vdW-DF2 predicts that the (11-20) FeCo2Ni2 surface (R3m) (7.4 Å film) has a density of states N(E) averaged over approximately EF ± 0.2 eV of 1.291 states/eV per atom, a spin polarisation of the electronic states near the Fermi level of -73.08 % and a max. atomic spin moment ms of 2.884 μB.
r2SCAN+rVV10 gives the (100) AuAsTe surface (C2/m) (5.9 Å film) (remark: doubtful) a density of states N(E) averaged over approximately EF ± 0.2 eV of 0.397 states/eV per atom.
r2SCAN meta-GGA gives TiCo3Al2 (P4/mmm) a density of states N(E) averaged over approximately EF ± 0.2 eV of 0.387 states/eV per atom, a spin polarisation of the electronic states near the Fermi level of 69.99 % and a max. atomic spin moment ms of 0.705 μB.
HSE06 hybrid DFT gives the (110) surface of TaSe4 (P4/mcc) (8.3 Å film) (remark: doubtful) a density of states N(E) averaged over approximately EF ± 0.2 eV of 0.258 states/eV per atom.
DFT (PBEsol) predicts that the (110) YZrZn2 surface (Fm-3m) (9.6 Å film) has a density of states N(E) averaged over approximately EF ± 0.2 eV of 1.042 states/eV per atom.
r2SCAN meta-GGA predicts that DyAgTe2 (P-42_1m) has a density of states N(E) averaged over approximately EF ± 0.2 eV of 0.758 states/eV per atom, a spin polarisation of the electronic states near the Fermi level of -72.68 % and a max. atomic spin moment ms of 4.809 μB.
BEEF-vdW gives the (100) MnCu4S5 surface (I-4) (8.1 Å film) a density of states N(E) averaged over approximately EF ± 0.2 eV of 0.362 states/eV per atom, a spin polarisation of the electronic states near the Fermi level of 56.35 % and a max. atomic spin moment ms of 1.454 μB.
r2SCAN meta-GGA gives the (100) La6AgGa surface (I4/mmm) (10.6 Å film) a density of states N(E) averaged over approximately EF ± 0.2 eV of 1.070 states/eV per atom.
r2SCAN meta-GGA gives a (110)-oriented film of CaScAu4 (about 10 Å thick, with Cu for the outermost Au) a density of states N(E) averaged over approximately EF ± 0.2 eV of 0.558 states/eV per atom.
HSE06 hybrid DFT predicts that Mg4Ag5Zn (P4/mmm) has a density of states N(E) averaged over approximately EF ± 0.2 eV of 0.228 states/eV per atom.
LDA+SOC predicts that Cd4FeOSe4 (I-4) has a density of states N(E) averaged over approximately EF ± 0.2 eV of 0.482 states/eV per atom, a max. atomic spin moment ms of 3.202 μB and a largest magnitude of the atomic orbital moment μL of 0.146 μB.
DFT (PBEsol) predicts that the (100) LaIr2Ge2 surface (P4/nmm) (6.4 Å film) has a density of states N(E) averaged over approximately EF ± 0.2 eV of 0.543 states/eV per atom.
HSE06 hybrid DFT predicts that the (110) Sc6S5 surface (C2/m) (15.5 Å film) has a density of states N(E) averaged over approximately EF ± 0.2 eV of 0.440 states/eV per atom.
r2SCAN meta-GGA predicts that the (100) Mn2Ga5 surface (P4/mbm) (4.3 Å film) has a density of states N(E) averaged over approximately EF ± 0.2 eV of 0.511 states/eV per atom and a max. atomic spin moment ms of 3.838 μB.
DFT (PBEsol) predicts that the (11-20) BaSrZn2SiSn surface (P3m1) (6.7 Å film) has a density of states N(E) averaged over approximately EF ± 0.2 eV of 0.577 states/eV per atom.
r2SCAN+SOC predicts that Sr2MgZn (P4/mmm) has a density of states N(E) averaged over approximately EF ± 0.2 eV of 0.753 states/eV per atom and an average Fermi velocity of 4.540 10⁵ m/s.
BLYP gives the (110) Rh8Cu surface (I4/mmm) (11.3 Å film) a density of states N(E) averaged over approximately EF ± 0.2 eV of 1.699 states/eV per atom.
HSE06 hybrid DFT gives the (010) Sr2Cu surface (C2/m) (6.4 Å film) (remark: doubtful) a density of states N(E) averaged over approximately EF ± 0.2 eV of 0.621 states/eV per atom.
r2SCAN meta-GGA gives Mn5Si (P-62m) a density of states N(E) averaged over approximately EF ± 0.2 eV of 0.720 states/eV per atom, a GH of 93.48 GPa, a VRH-averaged elastic modulus E of 253.6 GPa, an elastic modulus C11 of 442.4 GPa, an elastic modulus C12 of 289.4 GPa and an elastic modulus C13 of 162.2 GPa.
DFT (PBEsol) gives the (001) B1 cerium antimonide surface (9.4 Å film) a density of states N(E) averaged over approximately EF ± 0.2 eV of 4.630 states/eV per atom, a spin polarisation of the electronic states near the Fermi level of 90.49 % and a max. atomic spin moment ms of 0.797 μB.
r2SCAN+rVV10 gives MgRuIn2 (Cmcm) a density of states N(E) averaged over approximately EF ± 0.2 eV of 0.277 states/eV per atom.
r2SCAN meta-GGA gives the (110) surface of Sr5Ca2 (C2/m) (10.6 Å film) a density of states N(E) averaged over approximately EF ± 0.2 eV of 1.315 states/eV per atom.
HSE12s gives the (11-20) surface of PdNiIn3 (P-3m1) (8.9 Å film) a density of states N(E) averaged over approximately EF ± 0.2 eV of 0.348 states/eV per atom.
DFT (PBEsol) predicts that the (10-10) V4In2CN surface (P-3m1) (10.3 Å film) has a density of states N(E) averaged over approximately EF ± 0.2 eV of 0.778 states/eV per atom, a spin polarisation of the electronic states near the Fermi level of 1.61 % and a max. atomic spin moment ms of 0.729 μB.